According to HISS, tetragonal UCo₅Si₃ (P4/mmm) (+2.25% biaxial strain in the (001) plane, other dimensions held) has a spin polarization near EF of -23.26 %.
According to DFT (PBEsol), tetragonal Fe₄Ni (I4/m) (remark: doubtful) has a spin polarization near EF of -36.08 %.
At the HSE06 hybrid DFT level, tetragonal Eu₃TiPt₄ (P4/mmm) shows a spin polarization near EF of -1.49 % and a maximum local spin moment of 6.957 μB.
At the TASK level, Hf2VAl (P4/mmm) (on the lattice of Hf2VIn) shows a spin polarization near EF of -70.67 % and a maximum local spin moment of 2.246 μB.
According to r2SCAN meta-GGA, rhombohedral Co₅In₂Ni (R3m) has a spin polarization near EF of -60.02 % and a maximum local spin moment of 2.133 μB.
At the DFT (PBEsol) level, trigonal RhPt₄Ag₃ (P3m1) shows a spin polarization near EF of -2.38 %.
According to BEEF-vdW, Cr2Ga2Se5 (P-3m1) (remark: doubtful) has a spin polarization near EF of 78.64 %.
According to DFT (PBEsol), orthorhombic WTi₃O₈ (Immm) (-1.2% biaxial strain in the (001) plane) has a spin polarization near EF of 9.33 % and a maximum local spin moment of 0.217 μB.
According to vdW-DF2, LiMnIrO6 (P-31m) has a spin polarization near EF of 37.66 % and a maximum local spin moment of 2.196 μB.
According to rVV10, NbTiMoO6 (P3m1) has a spin polarization near EF of -28.14 %.
At the r2SCAN meta-GGA level, tetragonal CoNi₅Cu₄ (P4/mmm) (-1.6% uniaxial strain along [100]) (remark: doubtful) shows a spin polarization near EF of -48.10 %.
According to r2SCAN meta-GGA, rhombohedral YCoF₆ (R-3) (on the lattice of InCoF6) has a spin polarization near EF of -100 % and a maximum local spin moment of 3.246 μB.